Simulation summary

Formula & Symmetry & System & Theory & Remark & Result \\
\hline
tetragonal B2 Ge1 Mg1 N4 & I$\bar{4}$2m, No. 121 & - & PET-OMat-S (machine-learned potential) & without LO-TO splitting & maximum zone-center phonon frequency (no LO-TO splitting) 900 1/cm \\
tetragonal Cu1 K1 O1 & I4/mmm, No. 139 & - & HSE06 & without LO-TO splitting & maximum zone-center phonon frequency (no LO-TO splitting) 599 1/cm \\
tetragonal Al3 Co1 Ru2 & P4/mmm, No. 123 & - & optB88-vdW & - & lowest ω$_{opt}$(Γ) (< 0 if imaginary) 124.6 1/cm \\
tetragonal Au1 O4 Sb1 & I$\bar{4}$, No. 82 & - & PET-MAD-S 1.6 (machine-learned potential) & - & elastic stiffness c44 18.10 GPa; Poisson's ratio (Voigt–Reuss–Hill average) 0.348; isotropic aggregate V$_P$ 3.067 km s⁻¹; v$_t$ (polycrystal) 1.482 km s⁻¹; Debye temperature from elastic constants 200.7 K \\
tetragonal ordered In$_{0.5}$Al$_{0.5}$P & I$\bar{4}$2d, No. 122 & (001) in-plane biaxial strain of +3% & LDA & - & lowest ω$_{opt}$(Γ) (< 0 if imaginary) 83.64 1/cm \\
rhombohedral ordered Mg$_{0.6}$Hg$_{0.4}$Te & R3m, No. 160 & at p = 4 GPa & HSEsol & - & atomic volume 30.8 Å3/atom \\
hexagonal Ba1 Pb1 Se2 & P6$_3$/mmc, No. 194 & - & MACE-MPA-0 (machine-learned potential) & - & lowest ω$_{opt}$(Γ) (< 0 if imaginary) 28.14 1/cm \\
rhombohedral Ga1 In2 La1 O6 & R$\bar{3}$, No. 148 & - & DSH & - & theoretical bandgap 5.41 eV \\
hexagonal Ag1 In1 Sn1 & P6$_3$mc, No. 186 & - & PET-OMat-S (machine-learned potential) & - & formation energy 0.03 eV atom⁻¹ \\
tetragonal Bi1 In2 Sb1 & I$\bar{4}$2d, No. 122 & - & AM05 & - & theoretical bandgap 0.00 eV \\
Pd5SiP & P4/mmm & - & PET-OMat-S (machine-learned potential) & - & formation energy -0.48 eV atom⁻¹ \\
hexagonal Fr3 I1 O1 & P6$_3$/mmc, No. 194 & - & r²SCAN+D3(BJ)-ATM & doubtful: it includes the strain energy of another functional's geometry & formation energy -1.49 eV atom⁻¹ \\